Ni3AlBi (P-6m2) by MACE-MPA-0 (machine-learned potential) → C44 29.39 GPa, ν (Hill average) 0.355, polycrystalline longitudinal sound velocity 4.410 km s⁻¹, isotropic aggregate VS 2.093 km s⁻¹, elastic-constant Debye temperature TD 280.2 K